Simulation summary

[ωB97M-V/C-PCM//B3LYP-D4] the aqueous cleavage of the Si-N bond of Si(OH)3-NHSiH3 (a cluster model of silicon nitride) by water (helped by H3PO4), 3 further explicit waters, etchant at 1 mol/L, associative path (remark: this method missed its lab check): reactant-complex free energy at 25 °C, referenced to the free reactants = 24.0 kJ/mol, Gibbs free energy change at 25 °C from the separated reactants to transition state 1 (Si-O bond-forming step) = 44.1 kJ/mol, free energy of intermediate 1 (adduct) at 25 °C with respect to the separated reactants = 29.3 kJ/mol, free energy of intermediate 2 (an adduct) with respect to the isolated reactants at 25 °C = 27.3 kJ/mol, ΔG(separated reactants → Si-N cleavage TS3) at 25 °C = 32.9 kJ/mol, ΔG of the product complex vs. separated reactants (25 °C) = -13.6 kJ/mol
[ωB97M-V/SMD//B3LYP-D4 with no outer waters] [Ru(NH3)(OH)4(H2O)](aq), spin-1 octahedral complex: IAO partial charge of Ru = 1.64 e, intrinsic atomic orbital charge on the ammonia ligand = 0.26 e, mean IAO partial charge on the OH ligands = -0.52 e, net IAO charge on the coordinated water molecule = 0.17 e, most positive IAO partial charge among the hydrogen atoms = 0.440 e, unpaired spin population on the Ru atom = 1.64
[transition-state theory on ωB97M-V//r2SCAN+rVV10 with a CCSD(T) cluster correction] Si0.5Ge0.5(001) 2×1, Cl-covered, strained to Si, −2.0%, reaction GeH4(g) + Cl* → H* + GeH3Cl(g) (exchange with a surface group; the two bonds swap partners) at a surface Si atom, 2.36 nm² surface cell (remark: not checked against measurements; one random arrangement of the alloy): log10 of the rate in s⁻¹ per unoccupied site for gas-phase reactant at 1 Torr crossing the barrier at 400 °C = -9.0, log10 of the rate in s⁻¹ per unoccupied site for gas-phase reactant at 1 Torr crossing the barrier at 600 °C = -6.2, log10 of the rate in s⁻¹ per unoccupied site for gas-phase reactant at 1 Torr crossing the barrier at 800 °C = -4.4, log10 of the rate in s⁻¹ per unoccupied site for gas-phase reactant at 1 Torr crossing the barrier at 1000 °C = -3.1
[r2SCAN+rVV10//rev-vdW-DF2] an adlayer of C2H4 on Al/Rh-terminated RhAl(110), 1.01 nm² cell (remark: not checked against measurements): mean energy of adsorption per adsorbed species at 1.0 nm⁻² (more negative = stronger binding, zero = unbound) = -1.27 eV, mean energy of adsorption per adsorbed species at 2.0 nm⁻² (more negative = stronger binding, zero = unbound) = -1.29 eV, mean energy of adsorption per adsorbed species at 3.0 nm⁻² (more negative = stronger binding, zero = unbound) = -1.20 eV, mean energy of adsorption per adsorbed species at 4.0 nm⁻² (more negative = stronger binding, zero = unbound) = -1.14 eV, mean energy of adsorption per adsorbed species at 4.9 nm⁻² (more negative = stronger binding, zero = unbound) = -1.04 eV, mean energy of adsorption per adsorbed species at 5.9 nm⁻² (more negative = stronger binding, zero = unbound) = -1.00 eV
[r2SCAN with half a core hole] a-InGaZnO4 (cooling rate 270 K/ps), O atom (neighbours Ga at 1.91 Å (which has 4 O), Zn at 1.94 Å (3 O), Zn at 2.02 Å (3 O), Zn at 2.21 Å (6 O); 3.03 Å from the defect) at an O vacancy (charge 0; the missing O was bonded to 1 In, 1 Ga and 2 Zn; nearest metals Ga at 1.5 Å, In at 1.9 Å, Zn at 2.2 Å, Zn at 2.5 Å and In at 3.5 Å), 1 eV line broadening, absolute energy scale set by the measured peak of ZnO (remark: such values missed their lab check; a learned potential made the glass): oxygen K-edge XAS onset (0.25 Mb cross-section threshold) = 532.06 eV, O K-edge XAS centroid (528–548 eV) = 538.79 eV, 1st peak energy in O K-XANES (of 2 peaks) = 533.5 eV, hν at the 2nd of 2 O K-edge absorption maxima = 537.8 eV
[transition-state theory on RPBE-D3(0) on r2SCAN+rVV10 geometries] one Ar atom on free-standing graphene with a six-atom hole (one ring) whose 6 rim atoms each carry one H (remark: not checked against measurements; rough, by a factor of ten or more; no tunnelling): log10 of the through-sheet barrier-crossing rate (s⁻¹ per pore, from the gas phase at 1 bar, 25 °C) = -28.9, log10 of the through-sheet barrier-crossing rate (s⁻¹ per pore, from the gas phase at 1 bar, 400 °C) = -9.5
[r2SCAN+rVV10] Mo(CO)6 adsorbed on hydroxylated wurtzite ZnO(10-10), with 3.0 terminal OH, 3.0 bridging OH and 3.0 H2O per nm², coverage 0.75 per nm², intact: shortest nonbonded distance from O of the adsorbed species to Zn of the substrate surface = 3.26 Å
[CCSD(T)//PBE0-D3(BJ)] gas-phase reaction RhCp(C2H4)2 → Rh(C2H4)2 + Cp (remark: not checked against measurements): reaction enthalpy for bond cleavage at 298 K = 368.4 kJ/mol